Formula; System; Theory; Cu-O bond length (bond that breaks during the reaction) [angstrom]; Mayer bond order (MBO) of the Cu–O bond cleaved during the reaction; Al-C bond length (bond that breaks during the reaction) [angstrom]; Mayer bond order (MBO) of the Al–C bond cleaved during the reaction; Distance between the Cu and C atoms that become bonded in the reaction [angstrom]; Cu-C MBO (bond formed on reaction)
transition state of the gas-phase ligand exchange Cu(acac)2 + Al(C2H5)3 → Cu(C2H5)(acac) + Al(C2H5)2(acac); "doublet path, step 1 of 2; acac: acetylacetonate"; ωB97X-D3(BJ); 1.98; 0.88; 2.17; 0.52; 2.12; 0.62
intermediate of the gas-phase ligand exchange Cu(acac)2 + Al(C2H5)3 → Cu(C2H5)(acac) + Al(C2H5)2(acac); "doublet, with both the old and the new bonds; acac: acetylacetonate"; ωB97X-D3(BJ); 2.00; 0.60; 2.13; 0.56; 2.15; 0.57